Calculated properties

Crystal, Space group, Case, Theory, Remark, Result
CCsNSe, Pnma, "(100) facet, film 12.1 angstroms in thickness", PBEsol, -, electron affinity 1.5 eV
Bi3GaHf2, P-4m2, "neutral O_i, supercell of 24 atoms", HSE06, -, density of states N(E) averaged over approximately EF ± 0.4 eV 0.360 states/eV per atom
GeIrMnTi, F-43m, "neutral Ge_Ir, supercell size: 32 atoms, reference: pure elements", PET-OMat-S (machine-learned potential), -, defect formation enthalpy ΔHf 3.0 eV
P2S4Zr5, R-3m, "C_P, 1 in every 6 substituted", HSE06+D3(BJ), doubtful: it includes the strain energy of another functional's geometry, energy of substitution 1.3 eV
P6Sc5Y, C2/m, "(010) facet, film 5.6 angstroms in thickness", HSE06, doubtful, calculated Eg (direct) 0.245 eV
Mn3O4, I41/a, "neutral O vacancy, 28-atom cell", HSE06, -, calculated maximum gap around the Fermi energy 1.326 eV; calculated E_gap (HOMO-LUMO) 1.326 eV; M_tot per cell 12 μ_B; largest single-site spin moment (m_max) 4.588 μ_B
GaInSeTe, -, "Pb_In in a sheet, 1 in every 9 substituted", r2SCAN+rVV10, doubtful, M_tot per cell 0.500 μ_B; largest single-site spin moment (m_max) 0.103 μ_B
TiTaMoAl, P4mm, -, PET-MAD-S 1.6 (machine-learned potential), -, modulus of rigidity (Hill average) 68.79 GPa; polycrystalline Young's modulus (Hill) 179.4 GPa; second-order elastic constant C11 236.8 GPa; second-order elastic constant C12 113.9 GPa; second-order elastic constant C13 111.0 GPa; second-order elastic constant C33 228.6 GPa
Al8FeRh2, -, "slab cut parallel to the (001) plane, about 11 Å thick, orientation given in the ordered crystal's axes, with gallium in place of the outermost aluminum", PBEsol, -, net magnetization 0.1 μB/atom
W2Re2SSe7, P1, "neutral F interstitial, 24-atom cell", rVV10, -, density of states N(E) averaged over approximately EF ± 0.4 eV 0.340 states/eV per atom
Nb2WRh3Al6, Cmmm, -, HSE06, -, average volume per atom 15 Å3/atom
NbPd3, Pmmn, -, optB88-vdW, -, density of states N(E) averaged over approximately EF ± 0.4 eV 0.607 states/eV per atom
stannous bromide, P6_3/m, -, r²SCAN, -, average volume per atom 34 Å3/atom
Co2Ge2MoSiTi3, Pm, -, BEEF-vdW, -, density of states N(E) averaged over approximately EF ± 0.4 eV 0.653 states/eV per atom
LiZnCl3, -, "neutral Li vacancy in a sheet, 40-atom cell, from the pure elements", r²SCAN, -, defect formation enthalpy ΔHf 5.3 eV
Ca2Au2Zn, P4/mbm, -, PET-MAD-S 1.6 (machine-learned potential), -, second-order elastic constant C44 30.76 GPa; Poisson's ratio νH in the Hill approximation 0.356